At the DFT (r2SCAN) level, a Mo_{B} center in cubic BN shows a nearest-neighbour distance dNN of Mo (neighbour: N), charge +2 of 1.82 Å, a Mo displacement from the ideal lattice site, charge state +2 of 0.04 Å, a nearest-neighbour distance dNN of Mo (neighbour: N), charge 0 of 1.84 Å, a Mo displacement from the ideal lattice site, charge state 0 of 0.15 Å, a nearest-neighbour distance dNN of Mo (neighbour: N), charge -1 of 1.87 Å and a Mo displacement from the ideal lattice site, charge state -1 of 0.17 Å.
According to DFT (r2SCAN), a Mo_{i} center in wurtzite GaN has a nearest-neighbour distance dNN of Mo (neighbour: N), charge +4 of 1.76 Å, a nearest-neighbour distance dNN of Mo (neighbour: N), charge +3 of 2.04 Å, a nearest-neighbour distance dNN of Mo (neighbour: N), charge +2 of 2.07 Å and a nearest-neighbour distance dNN of Mo (neighbour: N), charge +1 of 2.24 Å.
At the DD-RSH-CAM level, a Mo_{i} center in wurtzite InN (remark: this charge state isn't settled) shows a nearest-neighbour distance dNN of Mo (neighbour: N), charge +5 of 1.88 Å.
At the DD-RSH-CAM level, a Mo_{Ga} center in GaAl7N8 (Cm, No. 8) (alloy with ordered site occupancies) shows a nearest-neighbour distance dNN of Mo (neighbour: N), charge 0 of 2.05 Å, a Mo displacement from the ideal lattice site, charge state 0 of 0.12 Å, a nearest-neighbour distance dNN of Mo (neighbour: N), charge -1 of 2.09 Å, a Mo displacement from the ideal lattice site, charge state -1 of 0.11 Å, a nearest-neighbour distance dNN of Mo (neighbour: N), charge -2 of 2.17 Å and a Mo displacement from the ideal lattice site, charge state -2 of 0.18 Å.
At the hybrid DFT (HSE06) level, a Mo_{i} center in wurtzite AlN (remark: the guest may have taken a host atom's site) shows a nearest-neighbour distance dNN of Mo (neighbour: N), charge +4 of 1.90 Å.
At the DD-RSH-CAM level, a Mo_{Al} center in Al7BN8 (Cm, No. 8) (chemically ordered alloy, 4b site, 4 N neighbors, mean bond length 1.90 Å) shows a nearest-neighbour distance dNN of Mo (neighbour: N), charge -3 of 2.12 Å and a Mo displacement from the ideal lattice site, charge state -3 of 0.34 Å.
At the DFT (r2SCAN) level, a Mo_{Al} center in ScAl7N8 (Cm, No. 8) (ordered alloy, Wyckoff position 2a, coordinated by 4 N at an average distance of 1.91 Å) shows a nearest-neighbour distance dNN of Mo (neighbour: N), charge +3 of 1.85 Å, a Mo displacement from the ideal lattice site, charge state +3 of 0.04 Å, a nearest-neighbour distance dNN of Mo (neighbour: N), charge +2 of 1.91 Å, a Mo displacement from the ideal lattice site, charge state +2 of 0.13 Å, a nearest-neighbour distance dNN of Mo (neighbour: N), charge +1 of 1.96 Å and a Mo displacement from the ideal lattice site, charge state +1 of 0.26 Å.
According to DD-RSH-CAM, a Mo_{Al} center in YAl3N4 (Cm, No. 8) (ordered alloy, Wyckoff position 2a, coordinated by 4 N at an average distance of 1.95 Å) (remark: this charge state isn't settled) has a nearest-neighbour distance dNN of Mo (neighbour: N), charge 0 of 1.92 Å, a Mo displacement from the ideal lattice site, charge state 0 of 0.20 Å, a nearest-neighbour distance dNN of Mo (neighbour: N), charge -1 of 2.00 Å and a Mo displacement from the ideal lattice site, charge state -1 of 0.26 Å.
According to DFT (r2SCAN), interstitial Mo in InAl7N8 (Cm) (an ordered alloy) has a nearest-neighbour distance dNN of Mo (neighbour: N), charge +3 of 2.09 Å, a nearest-neighbour distance dNN of Mo (neighbour: N), charge +2 of 2.11 Å, a nearest-neighbour distance dNN of Mo (neighbour: N), charge +1 of 2.23 Å and a nearest-neighbour distance dNN of Mo (neighbour: N), charge 0 of 2.26 Å.